Relaxed structures from a DFT study of vanadium (V, which isn't a vacancy) on Al's site in Al8SbAs7 (F-43m)

They can include metastable forms and reference structures, such as a clean host or a free molecule. Learned potentials proposed many of the starting structures, and made any amorphous part.

A periodic cell (Al63As56Sb8V, charge -1, atomic moments summing to 2.4 μB), relaxed in r2SCAN:
128
Lattice="-11.485 0 11.485 0 11.485 11.485 -11.485 11.485 0" pbc="T T T"
As -8.619 8.614 0.003
As -5.733 2.872 2.873
As -0.025 2.858 2.85
As -8.611 5.75 2.874
As -11.486 8.61 2.874
As -5.732 8.603 2.869
As -14.348 11.49 2.872
As -8.591 11.36 2.957
Al -4.302 4.315 4.31
Al -7.169 7.178 4.315
Al -10.053 10.014 4.343
Al -12.905 12.941 4.298
As -8.61 2.875 5.747
As -2.872 2.872 5.739
As -5.736 5.743 5.74
Sb -17.223 11.481 5.744
As -11.492 11.481 5.738
As -8.626 14.35 5.735
As -8.609 8.594 5.762
As -2.866 8.618 5.752
Al -7.169 4.32 7.173
Al -9.993 7.241 7.238
Al -4.308 7.177 7.174
Al -7.23 9.99 7.238
Al -12.92 10.058 7.172
Al -10.06 12.911 7.165
Al -15.728 12.986 7.23
Al -12.981 15.739 7.231
As -8.617 0.004 8.611
As -5.732 2.878 8.599
As -8.608 5.765 8.592
As -2.863 5.755 8.615
As -11.497 8.617 8.614
As -5.724 8.623 8.617
As -14.363 11.48 8.615
As -8.615 11.49 8.611
As -11.484 14.356 8.61
As -5.753 14.356 8.612
As -8.618 17.218 8.613
Al -10.052 4.345 10.01
Al -7.228 7.241 9.984
Al -9.991 9.989 9.989
Al -18.665 12.945 10.03
Al -12.983 12.98 9.99
Al -15.733 15.742 9.985
Al -12.921 7.175 10.055
Al -15.812 10.061 10.056
Al -4.296 10.06 10.057
Al -7.173 12.912 10.054
Al -10.059 15.794 10.054
Al -12.914 18.673 10.054
As -8.596 2.957 11.362
As -14.35 2.873 11.487
As -11.491 5.743 11.475
Sb -5.725 5.762 11.487
As -14.365 8.618 11.476
As -8.612 8.611 11.487
As -17.254 11.488 11.481
Sb -11.489 11.483 11.485
As -5.737 11.488 11.487
As -14.364 14.356 11.488
As -8.612 14.357 11.481
As -11.487 17.231 11.485
As -14.336 20.119 11.488
Sb -22.89 11.57 11.567
Al -12.904 4.301 12.934
Al -10.058 7.167 12.909
Al -18.664 10.036 12.938
Al -7.172 10.053 12.913
Al -15.815 12.914 12.91
Al -4.296 12.919 12.918
Al -18.735 15.741 12.936
Al -12.919 15.795 12.913
Al -10.054 18.665 12.92
Al -15.729 7.231 12.981
Al -12.986 9.988 12.98
V -21.275 13.044 13.048
Al -9.991 12.979 12.979
Al -7.233 15.735 12.982
Al -15.718 18.74 12.976
Al -12.937 21.514 12.96
As -8.624 5.738 14.349
As -17.256 14.346 14.343
As -14.354 5.741 14.351
As -11.483 8.611 14.355
As -5.75 8.613 14.356
As -14.366 11.492 14.353
As -8.612 11.481 14.356
As -11.49 14.358 14.357
As -14.364 17.215 14.354
Al -12.982 7.233 15.737
Al -15.735 9.989 15.737
Al -18.736 12.94 15.737
Al -7.231 12.98 15.735
Al -21.515 15.713 15.709
Al -9.99 15.738 15.736
Al -12.985 18.718 15.727
Al -15.729 21.478 15.725
Al -10.057 10.053 15.794
Al -12.92 12.914 15.793
Al -15.819 15.784 15.78
Al -18.67 18.649 15.785
As -8.615 8.613 17.217
Sb -17.208 11.495 17.246
As -11.485 11.487 17.228
As -14.366 14.355 17.211
Sb -22.961 17.233 17.23
As -17.236 17.223 17.222
Sb -11.491 17.231 17.228
As -14.361 20.097 17.231
Al -18.672 15.786 18.648
Al -12.914 10.057 18.669
Al -10.052 12.922 18.662
Al -15.716 12.981 18.74
Al -12.988 15.729 18.714
Al -21.477 18.731 18.729
Al -15.802 18.656 18.656
Al -18.729 21.478 18.721
As -11.48 8.628 20.11
As -14.334 11.491 20.117
As -11.487 14.362 20.088
As -14.362 17.231 20.096
As -17.229 20.097 20.097
Al -12.934 12.964 21.512
Al -15.731 15.725 21.477
Al -18.731 18.722 21.478
Al -21.501 21.515 21.511
Sb -17.227 17.228 22.965

A periodic cell (Al63As56Sb8V, charge +1, atomic moments summing to 1.1 μB), relaxed in r2SCAN:
128
Lattice="-11.485 0 11.485 0 11.485 11.485 -11.485 11.485 0" pbc="T T T"
As -2.877 2.867 0.01
As -2.879 0.013 2.875
As -5.739 2.875 2.873
As -0.021 2.879 2.858
As -8.612 5.743 2.87
As -2.874 5.745 2.878
As -5.738 8.603 2.877
As -8.624 11.415 2.858
Al -4.314 4.312 4.311
Al -7.176 7.167 4.309
Al -10.082 10.013 4.344
Al -12.936 12.903 4.331
Sb -5.742 0.008 5.74
As -8.611 2.875 5.744
As -2.871 2.88 5.743
As -5.741 5.746 5.742
Sb -0.008 5.749 5.746
As -14.358 8.614 5.75
As -8.608 8.604 5.747
As -11.486 11.486 5.747
Sb -5.753 11.48 5.732
As -2.871 8.621 5.756
As -8.627 14.356 5.75
Al -7.174 4.312 7.169
Al -9.998 7.235 7.242
Al -4.31 7.175 7.175
Al -7.241 9.992 7.246
Al -12.922 10.052 7.178
Al -10.057 12.914 7.185
Al -15.731 12.976 7.239
Al -12.977 15.736 7.246
As -8.609 0.011 8.604
As -11.474 2.867 8.605
As -5.742 2.881 8.612
As -14.357 5.748 8.611
As -8.606 5.743 8.611
As -2.867 5.758 8.618
As -17.219 8.614 8.61
As -11.492 8.617 8.612
As -5.729 8.621 8.615
As -0.003 8.632 8.632
As -14.356 11.48 8.615
As -8.616 11.49 8.619
As -2.851 11.479 8.631
As -11.48 14.357 8.617
As -5.75 14.353 8.611
As -8.614 17.221 8.607
Al -10.072 4.334 10.028
Al -12.921 7.18 10.047
Al -7.237 7.249 9.99
Al -9.995 9.992 9.993
Al -15.793 10.052 10.048
Al -18.64 12.904 10.033
Al -12.978 12.978 9.992
Al -15.724 15.736 9.992
Al -4.31 10.06 10.063
Al -7.177 12.92 10.055
Al -10.05 15.795 10.052
Al -12.907 18.66 10.062
As -8.626 2.877 11.466
As -11.487 5.751 11.481
Sb -5.737 5.752 11.477
As -14.356 8.617 11.475
As -8.615 8.618 11.489
As -2.853 8.632 11.481
As -17.223 11.486 11.483
Sb -11.483 11.49 11.486
As -5.748 11.487 11.486
As -14.353 14.357 11.489
As -8.614 14.358 11.479
As -11.482 17.221 11.487
Sb -5.737 17.222 11.483
As -8.613 20.084 11.484
Sb -22.879 11.553 11.575
Al -12.942 4.336 12.897
Al -10.057 7.185 12.913
Al -18.625 10.011 12.885
Al -7.177 10.056 12.918
Al -15.784 12.914 12.912
Al -4.325 12.918 12.919
Al -12.917 15.794 12.918
Al -10.052 18.646 12.917
Al -15.727 7.236 12.969
Al -12.977 9.992 12.973
Al -9.989 12.981 12.979
Al -18.717 15.749 12.989
Al -7.237 15.731 12.976
Al -15.726 18.733 12.985
Al -12.975 21.488 13.004
V -21.381 13.042 13.077
As -17.22 14.355 14.343
As -8.615 5.76 14.355
As -11.481 8.618 14.355
As -5.746 8.618 14.356
As -14.351 11.49 14.354
As -8.614 11.482 14.356
As -11.489 14.357 14.354
As -14.361 17.219 14.355
As -11.483 20.084 14.357
Al -12.979 7.249 15.733
Al -15.725 9.992 15.728
Al -18.73 13.009 15.726
Al -7.238 12.981 15.73
Al -21.465 15.748 15.738
Al -9.991 15.731 15.73
Al -12.993 18.712 15.74
Al -15.736 21.474 15.739
Al -10.051 10.055 15.792
Al -12.914 12.919 15.791
Al -15.8 15.795 15.797
Al -18.655 18.666 15.798
As -8.614 8.617 17.223
As -11.482 11.488 17.22
As -14.359 14.353 17.219
As -17.23 17.226 17.225
Sb -11.485 17.223 17.229
Al -10.049 12.918 18.644
Al -12.906 10.06 18.657
Al -15.73 12.984 18.724
Al -12.99 15.731 18.72
Al -18.657 15.795 18.655
Al -21.472 18.732 18.728
Al -15.798 18.657 18.655
Al -18.714 21.474 18.715
Al -12.965 13.004 21.488
Al -15.733 15.73 21.464
Al -18.712 18.712 21.462
Al -21.451 21.489 21.479

A periodic cell (Al31As28Sb4V, charge +2), relaxed in HSE06:
64
Lattice="0 11.485 0 -11.485 0 0 0 0 11.485" pbc="T T T"
As -2.889 2.865 0.006
As -8.621 8.597 0.006
Sb -11.368 0.118 0.081
Al -4.32 1.424 1.432
Al -1.473 4.345 1.378
Al -10.062 7.167 1.432
Al -7.141 10.013 1.378
Al -7.243 4.243 1.523
Al -4.253 7.233 1.478
Al -1.487 10 1.528
V -9.924 1.562 1.599
As -0.028 2.838 2.835
As -8.648 11.458 2.835
As -2.881 0.008 2.867
As -5.732 2.871 2.862
As -2.879 5.736 2.872
As -8.615 5.754 2.862
As -11.478 8.605 2.867
As -5.751 8.607 2.872
Al -7.238 1.536 4.243
Al -9.95 4.248 4.243
Al -1.507 7.237 4.248
Al -4.249 9.979 4.248
Al -4.319 4.312 4.314
Al -7.175 7.167 4.314
Al -1.476 1.388 4.352
Al -10.098 10.01 4.352
As -2.882 2.872 5.739
As -5.745 5.742 5.741
Sb -0.014 5.723 5.719
As -8.614 8.604 5.739
Sb -5.763 11.472 5.719
As -8.62 2.866 5.753
As -2.874 8.612 5.75
As -0.007 11.479 5.752
Al -10.06 1.426 7.166
Al -4.261 1.488 7.234
Al -7.174 4.312 7.168
Al -1.507 4.251 7.233
Al -9.999 7.225 7.234
Al -4.315 7.171 7.17
Al -7.235 9.979 7.233
Al -1.44 10.047 7.176
As -8.615 0.011 8.598
As -11.475 2.871 8.598
As -5.757 2.872 8.611
As -8.615 5.729 8.611
As -2.871 5.755 8.611
As -5.731 8.615 8.611
As -0.008 8.631 8.629
As -2.856 11.478 8.629
Al -7.145 1.387 10.023
Al -1.5 1.546 9.98
Al -10.099 4.341 10.023
Al -4.254 4.252 9.973
Al -7.234 7.232 9.973
Al -1.439 7.181 10.05
Al -9.94 9.987 9.981
Al -4.305 10.047 10.05
As -8.688 2.798 11.484
Sb -5.763 5.723 11.472
As -0.005 5.754 11.479
As -2.849 8.637 11.481
As -5.732 11.481 11.479

A periodic cell (Al31As28Sb4V, charge +1, net moment 1 μB), relaxed in HSE06:
64
Lattice="0 11.485 0 -11.485 0 0 0 0 11.485" pbc="T T T"
Sb -11.407 0.06 0.063
Al -4.326 1.421 1.424
Al -1.471 4.331 1.39
Al -10.067 7.161 1.423
Al -7.147 10.001 1.382
Al -7.254 4.243 1.485
Al -4.254 7.229 1.473
Al -1.49 10 1.499
V -9.917 1.535 1.615
As -5.75 2.868 2.849
As -2.882 0.004 2.86
As -0.037 2.885 2.85
As -8.618 5.748 2.857
As -2.888 5.733 2.866
As -5.747 8.597 2.868
As -0.009 8.597 2.86
As -8.63 11.391 2.861
Al -7.259 1.517 4.226
Al -9.982 4.256 4.241
Al -1.515 7.232 4.244
Al -4.255 9.983 4.239
Al -1.463 1.409 4.321
Al -4.329 4.301 4.301
Al -7.182 7.161 4.306
Al -10.098 9.995 4.345
As -8.631 2.864 5.739
As -2.887 2.866 5.728
As -5.75 5.733 5.735
Sb -0.017 5.737 5.731
As -8.619 8.593 5.74
As -2.883 8.612 5.745
Sb -5.767 11.476 5.715
As -0.013 11.478 5.738
Al -10.065 1.421 7.163
Al -4.262 1.485 7.23
Al -1.512 4.245 7.225
Al -7.184 4.303 7.163
Al -10.001 7.226 7.241
Al -4.322 7.166 7.166
Al -7.243 9.981 7.227
Al -1.442 10.047 7.171
As -8.617 0.006 8.595
As -5.761 2.865 8.604
As -0.003 2.868 8.593
As -8.621 5.725 8.604
As -2.88 5.746 8.606
As -5.74 8.612 8.604
As -0.011 8.624 8.62
As -2.862 11.477 8.624
Al -7.175 1.411 10.033
Al -1.485 1.519 9.996
Al -4.262 4.244 9.976
Al -10.083 4.315 10.025
Al -7.239 7.223 9.972
Al -1.444 7.175 10.045
Al -9.97 9.997 9.987
Al -4.313 10.044 10.047
As -8.665 2.847 11.47
As -2.89 2.862 11.481
Sb -5.755 5.731 11.471
As -0.011 5.742 11.468
As -8.624 8.591 11.476
As -2.863 8.625 11.475
As -5.747 11.48 11.47

A periodic cell (Al31As28Sb4V, net moment 2 μB), relaxed in HSE06:
64
Lattice="0 11.485 0 -11.485 0 0 0 0 11.485" pbc="T T T"
Sb -11.458 0.028 0.01
As -2.88 2.871 0
As -8.615 8.606 0
Al -4.319 1.427 1.428
Al -1.452 4.32 1.424
Al -10.059 7.167 1.428
Al -7.166 10.034 1.424
Al -7.244 4.243 1.472
Al -4.249 7.237 1.487
Al -1.485 10.001 1.487
V -9.969 1.517 1.558
As -2.875 0.004 2.866
As -5.745 2.87 2.861
As -0.052 2.889 2.889
As -8.616 5.741 2.861
As -2.882 5.742 2.871
As -11.482 8.611 2.866
As -5.744 8.604 2.871
As -8.598 11.434 2.889
Al -7.237 1.489 4.246
Al -9.997 4.249 4.246
Al -1.497 7.236 4.246
Al -4.251 9.989 4.246
Al -1.458 1.43 4.325
Al -4.321 4.305 4.306
Al -7.181 7.165 4.306
Al -10.056 10.029 4.325
Sb -5.738 -0.001 5.742
As -8.619 2.867 5.741
As -2.886 2.873 5.743
As -5.747 5.739 5.739
Sb -0.002 5.748 5.742
As -8.614 8.6 5.743
As -2.873 8.613 5.746
As -0.005 11.482 5.737
Al -10.059 1.427 7.169
Al -4.253 1.493 7.242
Al -1.499 4.25 7.23
Al -7.18 4.306 7.169
Al -9.993 7.234 7.242
Al -4.315 7.171 7.171
Al -7.236 9.988 7.23
Al -1.433 10.053 7.173
As -8.612 0.005 8.603
As -11.482 2.874 8.603
As -5.75 2.872 8.607
As -8.614 5.736 8.607
As -2.873 5.749 8.611
As -5.737 8.613 8.611
As -0.006 8.618 8.617
As -2.868 11.48 8.617
Al -7.175 1.433 10.042
Al -1.489 1.503 9.993
Al -4.256 4.25 9.987
Al -10.054 4.311 10.042
Al -7.236 7.23 9.987
Al -9.984 9.997 9.993
Al -1.435 7.175 10.054
Al -4.312 10.052 10.054
As -8.617 2.869 11.45
Sb -5.741 5.745 11.482
As -0.004 5.739 11.478
As -2.866 8.62 11.48
As -5.748 11.482 11.478

A periodic cell (Al31As28Sb4V, charge -1, net moment 3 μB), relaxed in HSE06:
64
Lattice="0 11.485 0 -11.485 0 0 0 0 11.485" pbc="T T T"
As -2.876 2.864 0.002
As -0.009 5.724 0.001
As -8.622 8.611 0.002
As -5.762 11.477 0.001
Sb -11.42 0.066 0.062
Al -4.321 1.423 1.429
Al -10.063 7.165 1.429
V -9.848 1.638 1.508
Al -7.227 4.259 1.454
Al -1.439 4.29 1.461
Al -4.237 7.249 1.491
Al -7.197 10.047 1.461
Al -1.462 10.024 1.468
As -0.07 2.846 2.903
As -5.765 2.856 2.864
As -8.63 5.721 2.864
As -2.889 5.737 2.871
As -5.749 8.597 2.871
As -0.004 8.609 2.869
As -8.64 11.416 2.903
As -2.877 11.482 2.869
Al -7.264 1.444 4.24
Al -10.042 4.222 4.24
Al -1.501 7.229 4.245
Al -4.258 9.985 4.245
Al -1.458 1.436 4.325
Al -4.332 4.295 4.303
Al -7.191 7.154 4.303
Al -10.05 10.028 4.325
Sb -5.735 -0.001 5.75
As -8.626 2.86 5.735
As -2.893 2.872 5.744
As -5.752 5.734 5.739
Sb -0.002 5.751 5.75
As -8.614 8.593 5.744
As -2.877 8.609 5.748
As -0.012 11.474 5.742
Al -10.064 1.422 7.171
Al -4.241 1.491 7.239
Al -1.501 4.245 7.23
Al -7.188 4.298 7.165
Al -9.995 7.245 7.239
Al -4.319 7.167 7.174
Al -7.241 9.985 7.23
Al -1.437 10.049 7.183
As -5.733 2.87 8.589
As -0.008 2.866 8.608
As -2.874 5.746 8.615
As -8.616 5.753 8.589
As -5.74 8.612 8.615
As -0.009 8.614 8.623
As -8.62 11.478 8.608
As -2.872 11.478 8.623
Al -7.159 1.433 10.014
Al -1.47 1.463 10.02
Al -4.253 4.241 9.992
Al -10.053 4.327 10.014
Al -7.245 7.233 9.992
Al -10.024 10.016 10.02
Al -1.435 7.17 10.063
Al -4.316 10.051 10.063
As -8.517 2.969 11.322
Sb -5.72 5.766 11.48
As -2.859 8.627 11.483

A periodic cell (Al31As28Sb4V, charge -2, net moment 4 μB), relaxed in HSE06 with forces of up to 0.12 eV/Å left:
64
Lattice="0 11.485 0 -11.485 0 0 0 0 11.485" pbc="T T T"
Sb -11.36 0.126 0.112
Sb -5.771 5.716 0.052
Al -4.313 1.426 1.43
Al -10.061 7.173 1.43
Al -7.333 4.154 1.503
Al -1.451 4.288 1.464
Al -4.242 7.245 1.486
Al -7.198 10.035 1.464
Al -1.446 10.04 1.453
V -9.761 1.724 1.601
As -5.745 2.847 2.866
As -0.102 2.858 2.909
As -8.639 5.741 2.866
As -2.888 5.745 2.868
As -5.741 8.598 2.868
As -0.005 8.614 2.859
As -8.629 11.384 2.909
As -2.872 11.481 2.858
Al -7.3 1.467 4.195
Al -10.018 4.187 4.195
Al -1.5 7.236 4.238
Al -4.25 9.987 4.238
Al -1.472 1.442 4.321
Al -4.322 4.29 4.291
Al -7.196 7.163 4.291
Al -10.044 10.014 4.321
Sb -5.74 0.02 5.739
As -8.621 2.865 5.736
As -2.9 2.874 5.745
Sb -11.465 5.747 5.739
As -5.755 5.731 5.733
As -8.612 8.586 5.745
As -2.876 8.61 5.747
As -0.01 11.477 5.734
Al -10.056 1.43 7.168
Al -1.512 4.248 7.229
Al -7.196 4.29 7.173
Al -4.319 7.167 7.174
Al -7.239 9.974 7.23
Al -1.438 10.048 7.181
Al -4.229 1.493 7.254
Al -9.993 7.258 7.254
As -5.728 2.874 8.588
As -0.017 2.865 8.595
As -2.884 5.747 8.622
As -8.613 5.759 8.588
As -5.738 8.602 8.622
As -0.012 8.63 8.633
As -8.621 11.47 8.595
As -2.855 11.474 8.633
Al -7.164 1.429 9.988
Al -1.451 1.458 10.033
Al -4.265 4.242 10.006
Al -10.058 4.322 9.988
Al -7.244 7.222 10.006
Al -10.027 10.035 10.033
Al -1.439 7.173 10.059
Al -4.313 10.047 10.059
As -8.535 2.951 11.259
As -2.871 2.862 11.483
As -0.01 5.722 11.48
As -8.624 8.615 11.483
As -2.859 8.628 11.479
As -5.764 11.476 11.481

A periodic cell (Al31As28Sb4V, charge +2), relaxed in DD-RSH-CAM:
64
Lattice="0 11.485 0 -11.485 0 0 0 0 11.485" pbc="T T T"
As -2.894 2.868 0.005
As -8.618 8.592 0.005
Sb -11.374 0.112 0.074
Al -4.321 1.423 1.432
Al -1.475 4.344 1.376
Al -10.063 7.165 1.432
Al -7.142 10.011 1.376
Al -7.249 4.238 1.515
Al -4.253 7.233 1.475
Al -1.483 10.003 1.532
V -9.915 1.571 1.61
As -0.036 2.835 2.841
As -8.651 11.45 2.841
As -2.883 0.007 2.869
As -5.734 2.872 2.859
As -2.88 5.735 2.872
As -8.614 5.753 2.859
As -11.479 8.604 2.869
As -5.751 8.606 2.872
Al -7.243 1.54 4.238
Al -9.946 4.243 4.238
Al -1.509 7.237 4.247
Al -4.249 9.977 4.247
Al -4.321 4.311 4.312
Al -7.175 7.165 4.312
Al -1.481 1.385 4.356
Al -10.101 10.005 4.356
As -2.884 2.874 5.739
As -5.744 5.742 5.74
Sb -0.014 5.723 5.717
As -8.613 8.602 5.739
Sb -5.763 11.472 5.717
As -8.62 2.866 5.754
As -2.874 8.612 5.752
As -0.008 11.478 5.752
Al -10.061 1.425 7.166
Al -4.261 1.491 7.236
Al -7.174 4.312 7.168
Al -1.508 4.252 7.233
Al -9.995 7.225 7.236
Al -4.315 7.171 7.171
Al -7.234 9.978 7.233
Al -1.439 10.047 7.178
As -8.611 0.012 8.594
As -11.474 2.875 8.594
As -5.757 2.874 8.61
As -8.613 5.729 8.61
As -2.871 5.756 8.612
As -5.73 8.615 8.612
As -0.007 8.633 8.633
As -2.853 11.479 8.632
Al -7.146 1.39 10.022
Al -1.497 1.556 9.983
Al -10.096 4.34 10.021
Al -4.256 4.254 9.975
Al -7.232 7.23 9.975
Al -9.93 9.989 9.983
Al -1.439 7.181 10.052
Al -4.305 10.047 10.052
As -8.688 2.799 11.476
Sb -5.763 5.723 11.473
As -0.005 5.752 11.478
As -2.846 8.64 11.483
As -5.734 11.482 11.478

A periodic cell (Al31As28Sb4V, charge +2, net moment 4 μB), relaxed in DD-RSH-CAM with forces of up to 0.14 eV/Å left:
64
Lattice="0 11.485 0 -11.485 0 0 0 0 11.485" pbc="T T T"
Sb -11.481 0.005 0.007
As -2.88 2.866 0.009
As -8.62 8.606 0.009
Al -4.324 1.424 1.421
Al -1.443 4.322 1.415
Al -10.062 7.162 1.421
Al -7.164 10.043 1.415
V -9.976 1.51 1.549
Al -7.254 4.233 1.489
Al -4.219 7.267 1.494
Al -1.493 9.993 1.496
As -2.872 0.016 2.864
As -5.736 2.867 2.861
As -0.073 2.895 2.898
As -8.619 5.75 2.861
As -2.888 5.723 2.874
As -11.471 8.614 2.864
As -5.763 8.598 2.874
As -8.591 11.413 2.898
Al -7.244 1.501 4.218
Al -9.985 4.243 4.218
Al -1.499 7.263 4.217
Al -4.223 9.987 4.217
Al -1.452 1.429 4.334
Al -4.333 4.302 4.318
Al -7.184 7.153 4.318
Al -10.057 10.034 4.334
As -2.887 2.872 5.739
As -5.748 5.739 5.74
As -8.614 8.599 5.738
As -0.002 11.484 5.737
As -8.623 2.864 5.754
Sb -0.008 5.737 5.757
As -2.875 8.611 5.765
Sb -5.749 11.478 5.757
Al -10.065 1.421 7.173
Al -4.225 1.506 7.25
Al -1.51 4.239 7.242
Al -7.173 4.314 7.162
Al -4.325 7.161 7.171
Al -9.98 7.262 7.25
Al -7.247 9.977 7.242
Al -1.422 10.064 7.171
As -8.61 0.008 8.603
As -11.478 2.876 8.603
As -5.761 2.869 8.612
As -8.617 5.725 8.612
As -2.871 5.76 8.61
As -5.727 8.615 8.61
As -0.015 8.617 8.621
As -2.869 11.471 8.621
Al -7.177 1.428 10.05
Al -1.489 1.514 9.978
Al -4.222 4.244 9.97
Al -10.058 4.309 10.05
Al -7.242 7.264 9.97
Al -9.973 9.997 9.978
Al -1.427 7.166 10.06
Al -4.32 10.06 10.06
As -8.61 2.876 11.442
As -5.75 0 11.479
Sb -5.754 5.732 11.482
As -0.001 5.736 11.479
As -2.867 8.619 11.468

A periodic cell (Al31As28Sb4V, charge +1, net moment 1 μB), relaxed in DD-RSH-CAM with forces of up to 0.10 eV/Å left:
64
Lattice="0 11.485 0 -11.485 0 0 0 0 11.485" pbc="T T T"
Sb -11.48 0.013 0.001
As -2.889 2.871 0
As -8.612 8.599 0.004
Al -4.325 1.42 1.416
Al -1.458 4.321 1.413
Al -10.066 7.16 1.417
Al -7.165 10.031 1.425
V -9.982 1.507 1.544
Al -7.253 4.238 1.47
Al -4.25 7.244 1.482
Al -1.5 9.987 1.488
As -2.877 0.006 2.865
As -5.745 2.864 2.856
As -0.077 2.887 2.885
As -8.62 5.744 2.858
As -2.89 5.726 2.87
As -11.476 8.606 2.867
As -5.748 8.595 2.871
As -8.596 11.42 2.887
Al -7.243 1.483 4.22
Al -10.009 4.244 4.208
Al -1.511 7.244 4.211
Al -4.25 9.981 4.219
Al -1.463 1.427 4.329
Al -4.333 4.299 4.31
Al -7.185 7.16 4.307
Al -10.052 10.027 4.325
As -8.63 2.861 5.74
As -2.893 2.869 5.739
As -5.754 5.737 5.733
As -8.617 8.594 5.742
As -0.005 11.475 5.729
Sb -0.004 5.734 5.76
As -2.87 8.606 5.762
Sb -5.74 11.476 5.754
Al -10.072 1.417 7.164
Al -4.252 1.495 7.239
Al -1.517 4.236 7.235
Al -7.183 4.304 7.153
Al -9.999 7.249 7.242
Al -4.326 7.159 7.167
Al -7.247 9.977 7.232
Al -1.431 10.061 7.172
As -8.617 0.003 8.598
As -11.481 2.871 8.601
As -5.763 2.866 8.602
As -8.621 5.721 8.604
As -2.877 5.752 8.607
As -5.734 8.608 8.607
As -0.013 8.618 8.624
As -2.874 11.473 8.618
Al -7.179 1.424 10.038
Al -1.503 1.506 9.976
Al -4.26 4.242 9.96
Al -10.063 4.306 10.044
Al -7.247 7.236 9.963
Al -9.982 9.993 9.983
Al -1.44 7.169 10.053
Al -4.319 10.05 10.052
As -8.614 2.869 11.437
Sb -5.741 5.736 11.483
As -0.009 5.736 11.473
As -2.871 8.615 11.473
As -5.755 11.476 11.476

A periodic cell (Al31As28Sb4V, net moment 2 μB), relaxed in DD-RSH-CAM:
64
Lattice="0 11.485 0 -11.485 0 0 0 0 11.485" pbc="T T T"
As -2.88 2.872 0.001
As -8.615 8.606 0.001
Al -4.319 1.427 1.428
Al -1.453 4.323 1.426
Al -10.059 7.168 1.428
Al -7.163 10.033 1.426
Al -7.241 4.245 1.472
Al -4.249 7.237 1.488
Al -1.489 9.997 1.489
V -9.976 1.51 1.552
As -2.875 0.005 2.867
As -5.744 2.87 2.861
As -0.06 2.896 2.897
As -8.616 5.742 2.861
As -2.883 5.743 2.872
As -11.481 8.611 2.867
As -5.743 8.603 2.872
As -8.59 11.426 2.897
Al -7.235 1.489 4.248
Al -9.997 4.251 4.248
Al -1.498 7.236 4.246
Al -4.25 9.989 4.246
Al -1.459 1.432 4.327
Al -4.321 4.305 4.306
Al -7.181 7.165 4.306
Al -10.055 10.028 4.327
Sb -5.737 -0.001 5.744
As -8.619 2.867 5.741
As -2.887 2.873 5.744
As -5.747 5.739 5.739
Sb -0.002 5.749 5.744
As -8.613 8.599 5.744
As -2.873 8.613 5.747
As -0.005 11.482 5.737
Al -10.059 1.427 7.17
Al -4.252 1.494 7.242
Al -1.499 4.25 7.231
Al -7.18 4.306 7.169
Al -9.992 7.234 7.242
Al -4.315 7.171 7.171
Al -7.236 9.987 7.231
Al -1.433 10.053 7.173
As -8.611 0.005 8.604
As -11.481 2.875 8.604
As -5.749 2.872 8.606
As -8.614 5.737 8.606
As -2.873 5.75 8.611
As -5.736 8.614 8.611
As -0.006 8.617 8.616
As -2.869 11.48 8.616
Al -7.173 1.434 10.041
Al -1.493 1.504 9.989
Al -4.256 4.25 9.986
Al -10.052 4.314 10.041
Al -7.237 7.231 9.987
Al -9.982 9.993 9.989
Al -1.435 7.175 10.054
Al -4.312 10.052 10.054
As -8.609 2.878 11.442
Sb -11.472 0.014 11.481
Sb -5.739 5.747 11.481
As -0.003 5.739 11.478
As -2.868 8.618 11.48
As -5.747 11.483 11.478

A periodic cell (Al31As28Sb4V, charge -1, net moment 3 μB), relaxed in DD-RSH-CAM:
64
Lattice="0 11.485 0 -11.485 0 0 0 0 11.485" pbc="T T T"
Sb -11.43 0.055 0.049
As -2.876 2.863 0.001
As -0.011 5.724 0.002
As -8.623 8.61 0.001
As -2.86 8.626 -0.001
As -5.762 11.475 0.002
Al -4.321 1.422 1.429
Al -10.064 7.165 1.429
V -9.841 1.645 1.511
Al -7.221 4.266 1.452
Al -1.446 4.294 1.462
Al -4.236 7.25 1.492
Al -7.192 10.04 1.462
Al -1.463 10.023 1.465
As -5.767 2.854 2.864
As -0.091 2.868 2.919
As -8.632 5.719 2.864
As -2.892 5.739 2.871
As -5.747 8.594 2.872
As -0.005 8.608 2.868
As -8.618 11.396 2.919
As -2.878 11.481 2.868
Al -7.258 1.439 4.247
Al -10.047 4.228 4.247
Al -1.501 7.228 4.245
Al -4.258 9.985 4.245
Al -1.462 1.435 4.328
Al -4.333 4.294 4.302
Al -7.192 7.153 4.302
Al -10.051 10.024 4.328
As -8.627 2.859 5.733
As -2.894 2.871 5.744
As -5.752 5.734 5.738
As -8.615 8.592 5.744
As -2.877 8.609 5.748
As -0.013 11.473 5.743
Sb -0.003 5.756 5.754
Sb -5.731 11.483 5.754
Al -10.064 1.422 7.173
Al -4.24 1.49 7.238
Al -1.501 4.244 7.229
Al -7.189 4.297 7.164
Al -9.996 7.246 7.239
Al -4.319 7.167 7.174
Al -7.242 9.985 7.229
Al -1.438 10.048 7.183
As -5.731 2.87 8.586
As -0.01 2.865 8.609
As -2.874 5.745 8.615
As -8.616 5.755 8.586
As -5.741 8.612 8.615
As -0.009 8.611 8.621
As -8.621 11.476 8.609
As -2.875 11.478 8.621
Al -7.153 1.431 10.009
Al -1.473 1.458 10.019
Al -4.254 4.241 9.992
Al -10.055 4.333 10.01
Al -7.246 7.232 9.992
Al -10.028 10.013 10.019
Al -1.436 7.17 10.063
Al -4.316 10.05 10.063
As -8.495 2.991 11.301
Sb -5.716 5.77 11.479
